Computed values

With r²SCAN, we obtain for YbNiGa4 (space group Cmcm, no. 63) a mean Bader effective charge QB of Yb of 1.36 e, a mean Bader effective charge QB of Ni of -0.73 e and a mean Bader effective charge QB of Ga of -0.16 e.
With r²SCAN+rVV10, we obtain for CrSe3 (space group P21/m, no. 11) a mean Bader effective charge QB of Cr of 1.21 e and a mean Bader effective charge QB of Se of -0.40 e.
Calculations on ZrTa3C4 (space group I4/mmm, no. 139) with r²SCAN yield a mean Bader effective charge QB of Zr of 1.98 e, a mean Bader effective charge QB of Ta of 2.00 e and a mean Bader effective charge QB of C of -2.00 e.
Calculations on Ca3Pd2Zn2 (space group Pbcm, no. 57) with r²SCAN yield a mean Bader effective charge QB of Ca of 1.33 e, a mean Bader effective charge QB of Pd of -1.38 e and a mean Bader effective charge QB of Zn of -0.61 e.
Calculations on BaY2F8 (space group C2/m, no. 12) with r²SCAN yield a mean Bader effective charge QB of Ba of 1.76 e, a mean Bader effective charge QB of Y of 2.41 e and a mean Bader effective charge QB of F of -0.82 e.
Calculations on Sr3Ag2Si4 (space group C2/m, no. 12) with r²SCAN yield a mean Bader effective charge QB of Sr of 1.40 e, a mean Bader effective charge QB of Ag of -0.74 e and a mean Bader effective charge QB of Si of -0.68 e.
With r²SCAN, we obtain for ScNiCuAl (space group F-43m, no. 216) a mean Bader effective charge QB of Sc of 1.51 e, a mean Bader effective charge QB of Ni of -1.42 e, a mean Bader effective charge QB of Cu of -1.11 e and a mean Bader effective charge QB of Al of 1.02 e.
Calculations on Sc2ZrTiP4 (space group P2/m) with r²SCAN yield a mean Bader effective charge QB of Sc of 1.66 e, a mean Bader effective charge QB of Zr of 1.81 e, a mean Bader effective charge QB of Ti of 1.59 e and a mean Bader effective charge QB of P of -1.68 e.
Calculations on ScIr2Ga (space group P4/mmm) with r²SCAN yield a mean Bader effective charge QB of Sc of 1.62 e, a mean Bader effective charge QB of Ir of -1.10 e and a mean Bader effective charge QB of Ga of 0.59 e.
Calculations on Y2ZrInO (space group P4/mmm, no. 123) with r²SCAN yield a mean Bader effective charge QB of Y of 1.36 e, a mean Bader effective charge QB of Zr of 0.72 e, a mean Bader effective charge QB of In of -1.85 e and a mean Bader effective charge QB of O of -1.58 e.
Calculations on RhPtAs (space group F-43m, no. 216) with r²SCAN yield a mean Bader effective charge QB of Rh of 0.00 e, a mean Bader effective charge QB of Pt of -0.36 e and a mean Bader effective charge QB of As of 0.36 e.
With r²SCAN, we obtain for Sc2RuInC (space group P4/mmm, no. 123) a mean Bader effective charge QB of Sc of 1.57 e, a mean Bader effective charge QB of Ru of -0.49 e, a mean Bader effective charge QB of In of -0.99 e and a mean Bader effective charge QB of C of -1.65 e.